Computed values

* gaseous Mo(OH)3⁺, triplet, cation of: trihydroxomolybdenum: ωB97X-D3(BJ) (remark: a ground state's spin is unsure) minimum center–ligand bond length r(Mo–O) 1.790 Å, longest centre–ligand distance r_max(Mo–O) 1.826 Å, minimum O-Mo-O angle 111 degrees, θ_max(O–Mo–O) 138 degrees
* gaseous MoO2Cl(OiPr)⁺, doublet, cation of: chloro(isopropoxo)dioxomolybdenum: ωB97X-D3(BJ) (remark: the ion is at best metastable) minimum center–ligand bond length r(Mo–O) 1.649 Å, longest centre–ligand distance r_max(Mo–O) 1.997 Å, interatomic distance d(Mo-Cl) 2.211 Å, smallest Cl–Mo–O valence angle 112 degrees, largest ∠Cl–Mo–O 113 degrees, minimum O-Mo-O angle 105 degrees